a 4-atom Rh cluster on Ag(111), lowest flat-lying form / r²SCAN+rVV10 / shortest Rh-Rh distance within the cluster 2.41 Å / shortest distance to a surface Ag atom 2.66 Å / net Bader charge on the cluster -0.20 e / net Hirshfeld spin moment on the cluster 4.8 μB / adhesion energy against the free cluster frozen in this shape (positive if bound) 7.02 eV
5-atom Rh nanocluster on the CH₃-capped Si(111) surface, one CH₃ per top Si atom, most stable structure that is 3D or stands on the surface / r²SCAN+rVV10 (remark: may include a change of the surface itself) / shortest Rh-Rh distance within the cluster 2.40 Å / shortest distance to a surface H atom 1.93 Å / net Hirshfeld spin moment on the cluster 4.9 μB / adhesion energy against the free cluster frozen in this shape (positive if bound) 2.86 eV
Rh_2 cluster on α-cristobalite SiO₂(101) functionalized with F at 4.9 per nm², most stable isomer lying flat on the surface / r²SCAN+rVV10 (remark: the flat form isn't level) / shortest Rh-Rh distance within the cluster 2.21 Å / shortest distance to a surface O atom 2.49 Å / net Bader charge on the cluster 0.09 e / net Hirshfeld spin moment on the cluster 4.0 μB / adhesion energy against the free cluster frozen in this shape (positive if bound) 0.55 eV
6-atom rhodium nucleus on the graphene surface, most stable structure that is 3D or stands on the surface / r²SCAN+rVV10 / shortest Rh-Rh distance within the cluster 2.45 Å / shortest distance to a surface C atom 2.25 Å / net Bader charge on the cluster 0.50 e / net Hirshfeld spin moment on the cluster 7.7 μB / adhesion energy against the free cluster frozen in this shape (positive if bound) 2.59 eV
3-atom Rh cluster on bare distorted cubic TaN(100), most stable isomer lying flat on the surface / DFT (PBEsol) (remark: a soft, vacancy-free slab, unlike the real crystal) / shortest Rh-Rh distance within the cluster 2.64 Å / shortest distance to a surface N atom 1.93 Å / net Bader charge on the cluster -1.06 e / net Hirshfeld spin moment on the cluster 0.0 μB / adhesion energy against the free cluster frozen in this shape (positive if bound) 11.60 eV